Computed values

We ran r2SCAN ΔSCF on r2SCAN+rVV10 geometries on a surface Zr atom (bonded to 6 O, and to N of the adsorbate; 1.2 Å below the adsorbate-free surface's top heavy atom) beside reacted trisilylamine (split into SiH3 (on O) and H6NSi2 (on Zr)) on clean (-111) face of ZrO2 in the monoclinic phase (adsorbed at a surface density of 0.75 × 10¹⁴ per cm²) (remark: its lab check passed, but had no case like this; its calibration, in a metal, may not carry over; other products may be lower; less sure for a transition metal in a compound) and found that its Zr 3d5/2 XPS binding energy referred to the vacuum level of the surface before adsorption and calibrated to a single measured peak is 186.46 eV.